{"compound": "2H-MoSe2 (P63/mmc) with Mn on 4.17% of the Mo sites (6.7×10²⁰ cm⁻³)", "system": "bulk layered crystal, periodic array of neutral dopants, at the undoped r2SCAN+rVV10 lattice, site symmetry mm2, no spin-orbit coupling", "method": "LAK on r²SCAN+rVV10 geometries", "remark": "not checked against measurements; another form is close in energy, and other methods may prefer it", "shift on doping of the fourth-lowest level into which the conduction band edge splits (majority spin) [eV]": 0.116, "spectral weight of the fourth-lowest level into which the conduction band edge splits (majority spin) [%]": 19, "shift on doping of the fifth-lowest level into which the conduction band edge splits (majority spin) [eV]": 0.241, "spectral weight of the fifth-lowest level into which the conduction band edge splits (majority spin) [%]": 13}